First-principles data

| Compound | Space group | System | Method | Distance from Ta to its farthest first-shell neighbor [Å] | Relative change in volume ΔV/V0 [%] |
|---|---|---|---|---|---|
| tantalum arsenide Ta3As5 | Pmmm | at 12 gigapascals | DFT-r2SCAN | 2.785 | -6.687 |
| zirconium tantalum niobium nitride ZrTa2Nb3N6 | C2/m | at 8 gigapascals | DFT-PBE | 2.182 | -2.645 |